PBEsol on HSE06 geometries predicts that the point defect V<sub>Si</sub> in low quartz (silica) (charge -3, spin 1/2, about C1 symmetry, nucleus: O with 2 Si at 1.59 to 1.65 Å, 4.97 Å from the atom with the most spin) (remark: HSE06, which gave the structure, may spread the hole too far) has an isotropic ¹⁷O hyperfine coupling a of -16.1 MHz, an axial ¹⁷O hyperfine coupling b (A∥ = a + 2b) of -3.24 MHz, a quadrupole coupling eQVzz/h of ¹⁷O of -5.24 MHz and a net spin on the atom (in its Voronoi cell) of 0.020 electrons.
PBEsol on HSE06 geometries gives Si<sub>Ga</sub>–Zn<sub>Ga</sub> in IGZO [P2/m, no. 10] (Ga and Zn ordered in rows, charge +1, spin 1/2, about C1 symmetry, nucleus: O with 2 Ga at 1.91 to 2.14 Å and 2 Zn at 1.98 to 2.01 Å, 2.64 Å from the atom with the most spin) an isotropic ¹⁷O hyperfine coupling a of -4.06 MHz, an axial ¹⁷O hyperfine coupling b (A∥ = a + 2b) of -9.84 MHz, a quadrupole coupling eQVzz/h of ¹⁷O of -2.21 MHz and a net spin on the atom (in its Voronoi cell) of 0.059 electrons.
HSE gives B on Si's site next to interstitial H in Si2N2O [Cmc21] (charge +1, spin 1/2, about C1 symmetry, nucleus: O with 2 Si at 1.61 to 1.64 Å, 2.77 Å from the atom with the most spin) an isotropic ¹⁷O hyperfine coupling a of -3.08 MHz, an axial ¹⁷O hyperfine coupling b (A∥ = a + 2b) of -4.35 MHz, a quadrupole coupling eQVzz/h of ¹⁷O of -5.54 MHz, a field-gradient asymmetry η of 0.16, a net spin on the atom (in its Voronoi cell) of 0.022 electrons and a net s spin on the atom (in its PAW sphere) of 0.001 electrons.
HSE gives the point defect Ru<sub>Hf</sub> in monoclinic hafnia [P2<sub>1</sub>/c, no. 14] (charge 0, spin 1, about C1 symmetry, nucleus: O with 1 Ru at 1.92 Å and 2 Hf at 2.07 to 2.16 Å, 1.92 Å from the atom with the most spin) an isotropic ¹⁷O hyperfine coupling a of -3.84 MHz, an axial ¹⁷O hyperfine coupling b (A∥ = a + 2b) of -6.32 MHz, a quadrupole coupling eQVzz/h of ¹⁷O of -4.62 MHz, a field-gradient asymmetry η of 0.40, a net spin on the atom (in its Voronoi cell) of 0.101 electrons and a net s spin on the atom (in its PAW sphere) of 0.001 electrons.
r2SCAN on HSE06 geometries gives Zn on Al's site in α-Al2O3 [R-3c] (charge 0, spin 1/2, about C1 symmetry, nucleus: O with 4 Al at 1.86 to 1.99 Å, 2.65 Å from the atom with the most spin) (remark: in a test radical the isotropic part was over 25% off the all-electron value) an isotropic ¹⁷O hyperfine coupling a of -6.74 MHz and an axial ¹⁷O hyperfine coupling b (A∥ = a + 2b) of -7.54 MHz.
HSE gives Cu on Ga's site in β-Ga2O3 [C2/m] (charge 0, spin 1, on the Ga site with 6 O at a mean 2.00 Å, about Cs symmetry, nucleus: O with 2 Ga at 1.83 Å and 1 Cu at 1.94 Å, 1.94 Å from the atom with the most spin) an isotropic ¹⁷O hyperfine coupling a of -39.0 MHz, an axial ¹⁷O hyperfine coupling b (A∥ = a + 2b) of -9.55 MHz, a quadrupole coupling eQVzz/h of ¹⁷O of 7.53 MHz, a field-gradient asymmetry η of 0.22, a net spin on the atom (in its Voronoi cell) of 0.106 electrons and a net s spin on the atom (in its PAW sphere) of 0.010 electrons.
r2SCAN on HSE06 geometries gives Al on Sn's site in rutile SnO2 [P42/mnm] (charge 0, spin 1/2, about C2v symmetry, nucleus: O with 1 Al at 2.12 Å and 2 Sn at 2.21 Å, with the most spin) (remark: in a test radical the isotropic part was over 25% off the all-electron value) an isotropic ¹⁷O hyperfine coupling a of -79.3 MHz and an axial ¹⁷O hyperfine coupling b (A∥ = a + 2b) of -100 MHz.
DD-PBE0 on HSE06 geometries gives interstitial H in rutile TiO2 [P42/mnm] (charge 0, spin 1/2, about C1 symmetry, nucleus: O with 3 Ti at 1.88 to 2.02 Å, 2.02 Å from the atom with the most spin) an isotropic ¹⁷O hyperfine coupling a of 6.69 MHz, an axial ¹⁷O hyperfine coupling b (A∥ = a + 2b) of -3.21 MHz and a net spin on the atom (in its Voronoi cell) of 0.014 electrons.
HSE gives the point defect V<sub>Zn</sub> in B4 zinc oxide (charge +1, spin 3/2, about C3v symmetry, nucleus: O with 3 Zn at 2.00 to 2.01 Å, with the most spin, mean of 3 alike) an isotropic ¹⁷O hyperfine coupling a of -17.7 MHz, an axial ¹⁷O hyperfine coupling b (A∥ = a + 2b) of -41.2 MHz, a quadrupole coupling eQVzz/h of ¹⁷O of -13.1 MHz, a field-gradient asymmetry η of 0.00, a net spin on the atom (in its Voronoi cell) of 0.845 electrons and a net s spin on the atom (in its PAW sphere) of 0.013 electrons.